Simulation summary

* CsErZnSe3 (Cmcm), Er on Cs's site: HSE06 (remark: further charges may be stable; 4f levels left out) transition level above valence band (+2/0) 2.24 eV, transition level below conduction band (+2/0) 0.81 eV, transition level above valence band (0/-1) 2.54 eV, transition level below conduction band (0/-1) 0.50 eV, transition level above valence band (-1/-2) 2.82 eV, transition level below conduction band (-1/-2) 0.22 eV
* Mg5ZnO6 (C2/m, #12), Mg interstitial: HSE06 (remark: further charges may be stable) transition level above valence band (+2/+1) 4.80 eV, transition level below conduction band (+2/+1) 0.70 eV, transition level above valence band (+1/0) 4.98 eV, transition level below conduction band (+1/0) 0.52 eV
* Ca3SnBr8 (R-3m, #166): r2SCAN+rVV10 layer electron affinity 3.09 eV, layer thickness between outermost nuclei 3.18 Å, layer strain when freed -0.4 %, layer spacing in the crystal 6.22 Å, shortest contact between layers 3.90 Å
* Ti2Pt2GaSb(101) slab (I-42d, #122), terminated by a half layer of Pt over TiSb, Pt and TiGa, from the bulk band edges: r2SCAN ionization energy 4.6 eV
* IGZO (P2/m, #10), Ga vacancy neighboring substitutional Li on the Zn site, ordered alloy structure: PBE0 (remark: the host may rearrange around Li_Zn–v_Ga(+1); Li_Zn–v_Ga(0) can rearrange into a lower defect; Li_Zn–v_Ga can rearrange into a lower defect) transition level above valence band (+1/0) 1.24 eV
* zinc-blende SiGe (F-43m), B on Ge's site next to P on Ge's site, an ordered alloy: HSE06 net spin moment (charge 0) 0 μB
* Sr2ZnP2 (Cmc21), O on P's site, site 4a at 0 0.44 0.8: r2SCAN+rVV10 with HSE06 band edges unpaired electrons (charge +1) 0.00, unpaired electrons (charge 0) 1, unpaired electrons (charge -1) 0.00
* DyPSe3S (P-1, #2), H interstitial, under the most favorable growth conditions for the defect: r2SCAN+rVV10 with HSE06 band edges (remark: further charges may be stable) formation energy with Fermi level in mid gap 1.17 eV
* ordered ScPt2Ga0.5Al0.5(10-11) slab (P-3m1, #164), terminated by a half layer of Al over Sc: r2SCAN work function 3.6 eV
* Ge3(PO4)F3 (R3), (10-10) surface, ending in Ge (out of Ge2O) over F (out of GeF), O, half a plane of F and PO, from the bulk band edges: r2SCAN ionization energy 7.5 eV
* CaZnF4 (I41/a), Zn on Ca's site: DD-RSH-CAM transition level above valence band (+1/0) 3.52 eV, transition level below conduction band (+1/0) 8.35 eV
* Pd21Ge8(100) slab (I41/a, #88), terminated by a half layer of Pd over Pd and Pd: r2SCAN work function 4.7 eV